* FeSi-type RuSi [P213], -0.75% biaxial strain in the (001) plane: DFT-r2SCAN E(ε) − E(0) 1.464 meV per atom, ⟨σ_∥⟩ (tension positive) -2.424 GPa
* TiNbSr2O6 [P4/mmm, #123], +6.75% [110]/[001] shear strain: PET-OMat-S (machine-learned potential) E(ε) − E(0) 14.62 meV per atom, τ_shear 5.348 GPa
* SrHfO3 [Pnma], +3.6% biaxial strain in the (001) plane, other dimensions held: PET-OMat-S (machine-learned potential) E(ε) − E(0) 37.24 meV per atom, ⟨σ_∥⟩ (tension positive) 11.04 GPa
* indium metaphosphate (InP3O9) [Cc, #9], +1.6% equibiaxial strain in (001): DFT-PBE E(ε) − E(0) 2.045 meV per atom, ⟨σ_∥⟩ (tension positive) 1.784 GPa
* sodium scandium tetrafluoride (NaScF4) [P-6, #174], -1% equibiaxial strain in (11-20): DFT-PBEsol E(ε) − E(0) 1.039 meV per atom, ⟨σ_∥⟩ (tension positive) -1.560 GPa
* Zn4MgCaAs4 [P2/m, #10], under biaxial strain of -3.6% in the (001) plane, other dimensions fixed: PET-OMAD-S (machine-learned potential) E(ε) − E(0) 26.07 meV per atom, ⟨σ_∥⟩ (tension positive) -6.447 GPa
* Cd2AsCl [P3m1, #156], [0001] axis strained uniaxially by +2%: MACE-MPA-0 (machine-learned potential) (remark: doubtful: it relaxed to a cell whose proportions differ from the given one's by over 8%) E(ε) − E(0) 0.754 meV per atom, uniaxial normal stress (compression negative) 0.396 GPa
* monoclinic lithium carbonate, +1.6% equibiaxial strain in (001): DFT-PBEsol E(ε) − E(0) 1.619 meV per atom, ⟨σ_∥⟩ (tension positive) 1.828 GPa
* HfSnO4 [Cmmm], -2.4% uniaxial strain along [100]: PET-OMAD-S (machine-learned potential) E(ε) − E(0) 7.603 meV per atom, uniaxial normal stress (compression negative) -8.386 GPa
* zirconium silicon telluride (ZrSiTe) [P4/nmm, #129], [110] axis strained uniaxially by -2%: PBE+D3(BJ) E(ε) − E(0) 5.547 meV per atom, uniaxial normal stress (compression negative) -4.294 GPa
* RuNiGe2 [P21], -2.4% biaxial strain in the (010) plane: DFT-PBEsol E(ε) − E(0) 13.19 meV per atom, ⟨σ_∥⟩ (tension positive) -6.412 GPa
* Ba2SrTi3O9 [P4mm], +2.4% biaxial strain in the (001) plane, other dimensions held: PET-OMAD-S (machine-learned potential) E(ε) − E(0) 16.65 meV per atom, ⟨σ_∥⟩ (tension positive) 8.415 GPa
* cubic SrF2 [Fm-3m], +2.4% biaxial strain in the (110) plane, other dimensions held: PBE+D3(BJ) E(ε) − E(0) 8.819 meV per atom, ⟨σ_∥⟩ (tension positive) 3.312 GPa
* SnPt2S3Se3 [P3m1], +1.5% uniaxial strain along [11-20], other dimensions held: rev-vdW-DF2 E(ε) − E(0) 2.211 meV per atom, uniaxial normal stress (compression negative) 2.317 GPa
* ordered Y3Sc0.5In0.5N4 [C2/m, #12], +2.25% strain along [001], no Poisson relaxation: PET-OMat-S (machine-learned potential) E(ε) − E(0) 6.326 meV per atom, uniaxial normal stress (compression negative) 6.308 GPa
* B2NP [R3m, #160], +1.5% equibiaxial strain in (0001): RPBE E(ε) − E(0) 5.989 meV per atom, ⟨σ_∥⟩ (tension positive) 7.027 GPa
* CaF2 [Fm-3m], +0.75% uniaxial strain along [110]: PET-OMAD-S (machine-learned potential) E(ε) − E(0) 0.247 meV per atom, uniaxial normal stress (compression negative) 0.772 GPa
* ordered Cs1.5Rb1.5OBr [Fmmm, #69], -1.5% equibiaxial strain in (001): SevenNet-l3i5 (machine-learned potential) E(ε) − E(0) 1.916 meV per atom, ⟨σ_∥⟩ (tension positive) -0.558 GPa
* GaIn2As3 [I-4m2, #119], under biaxial strain of +2.4% in the (001) plane, other dimensions fixed: DFT-PBEsol E(ε) − E(0) 11.44 meV per atom, ⟨σ_∥⟩ (tension positive) 2.801 GPa
* alpha-potassium hydrogen difluoride [I4/mcm, #140], +1.5% strain along [110], no Poisson relaxation: DFT-PBEsol E(ε) − E(0) 0.161 meV per atom, uniaxial normal stress (compression negative) 0.896 GPa
* Mo5Nb2Ti [Cm, #8], under biaxial strain of -2.4% in the (001) plane, other dimensions fixed: MACE-MPA-0 (machine-learned potential) E(ε) − E(0) 37.58 meV per atom, ⟨σ_∥⟩ (tension positive) -16.32 GPa
* Sc2InAl2N5 [Immm], +1.5% uniaxial strain along [100]: PET-OMat-S (machine-learned potential) E(ε) − E(0) 2.811 meV per atom, uniaxial normal stress (compression negative) 5.442 GPa
* AgLi4F5 [C2/m, #12], under biaxial strain of +1.5% in the (001) plane, other dimensions fixed: DFT-PBE E(ε) − E(0) 1.962 meV per atom, ⟨σ_∥⟩ (tension positive) 1.885 GPa
* BaSrHfTiO6 [Pmmm], -1% uniaxial strain along [001]: MACE-MPA-0+D3(BJ) (machine-learned potential) E(ε) − E(0) 1.110 meV per atom, uniaxial normal stress (compression negative) -2.698 GPa
* Hf2NiFeO6 [R3, #146], +4.5% equibiaxial strain in (0001): DFT-PBEsol (remark: doubtful) E(ε) − E(0) 47.27 meV per atom
* ordered Zr0.5Ti0.5Pb [Pmma, #51], [100] axis strained uniaxially by +2%: DFT-PBE (remark: doubtful) E(ε) − E(0) 1.828 meV per atom, uniaxial normal stress (compression negative) 1.236 GPa
* MoSe2, sheet, -1.5% biaxial strain in its plane: PET-MAD-S 1.6 (machine-learned potential) E(ε) − E(0) 5.457 meV per atom, mean in-plane 2D stress (positive = tensile) -1.796 N/m
* M'-type yttrium tantalate, under biaxial strain of -2.4% in the (001) plane, other dimensions fixed: DFT-PBE (remark: doubtful) E(ε) − E(0) 15.51 meV per atom
* Ni5Pt4Fe2Mn [Pmm2, #25], -2% equibiaxial strain in (100): SevenNet-l3i5 (machine-learned potential) E(ε) − E(0) 6.806 meV per atom, ⟨σ_∥⟩ (tension positive) -4.581 GPa
* V2Mo2O11 [R-3m], -1.5% uniaxial strain along [0001], other dimensions held: PBE+D3(BJ) E(ε) − E(0) 0.479 meV per atom, uniaxial normal stress (compression negative) -0.747 GPa
* Co4Fe [C2/m, #12], [100] axis strained uniaxially by +2%: MEAM (force field) E(ε) − E(0) 3.894 meV per atom, uniaxial normal stress (compression negative) 5.329 GPa
* TiHfSr3O7 [I4mm, #107], +2.4% equibiaxial strain in (001): SevenNet-l3i5+D3(BJ) (machine-learned potential) E(ε) − E(0) 13.84 meV per atom, ⟨σ_∥⟩ (tension positive) 6.346 GPa